DFT results

beta-Ga2O3 (C2/m), nitrogen replacing oxygen, charge 0, spin 1/2, on the O site with 3 Ga at a mean 1.87 Å, about Cs symmetry, nucleus: Ga with 4 O at 1.83 to 1.86 Å, 3.39 Å from the atom with the most spin, mean of 2 alike by r2SCAN on HSE06 geometries (remark: the isotropic part lacks core polarization; in a test radical the isotropic part was over 25% off the all-electron value) -> gallium-69 contact hyperfine constant -7.79 MHz, Ga-69 dipolar hyperfine constant A_dip (A∥ = A_iso + 2A_dip) 0.43 MHz
wurtzite GaN (P63mc), vacant gallium site next to boron replacing gallium, charge -2, spin 1/2, about C1 symmetry, nucleus: Ga with 4 N at 1.94 to 2.00 Å, 3.25 Å from the atom with the most spin by hybrid DFT (HSE06) (remark: the isotropic part lacks core polarization) -> gallium-69 contact hyperfine constant -8.37 MHz, Ga-69 dipolar hyperfine constant A_dip (A∥ = A_iso + 2A_dip) 0.62 MHz
InGaZnO4 (P2/m), Mg on Zn's site next to a vacancy of Zn, Ga and Zn ordered in rows, charge -1, spin 1/2, about C1 symmetry, nucleus: Ga with 5 O at 1.87 to 2.15 Å, 1.89 Å from the atom with the most spin by PBEsol on HSE06 geometries (remark: this charge is never the stable one; the isotropic part lacks core polarization) -> gallium-69 contact hyperfine constant -82.8 MHz, Ga-69 dipolar hyperfine constant A_dip (A∥ = A_iso + 2A_dip) -1.07 MHz